Calculated properties

At the BEEF-vdW level, Nb₁₁Ta (space group Immm, orthorhombic) (+1% isotropic strain within the (010) plane) shows an average DOS within approximately ±0.4 eV of the Fermi level of 1.465 states/eV per atom.
At the optB88-vdW level, AlGaNi₂Sn (space group P2/m, monoclinic) shows an average DOS within approximately ±0.4 eV of the Fermi level of 0.264 states/eV per atom.
At the DFT-PBEsol level, Ru5NiSi6 (space group C2/m) (+1% uniaxial strain along [010]) shows an average DOS within approximately ±0.4 eV of the Fermi level of 0.433 states/eV per atom, an E_strained − E_unstrained of 0.766 meV per atom and a stress along the uniaxial loading direction (positive for tension) of 2.180 GPa.
According to optB88-vdW, IrRhSc₃Sn (space group I4/mmm, tetragonal) has an average DOS within approximately ±0.4 eV of the Fermi level of 0.536 states/eV per atom.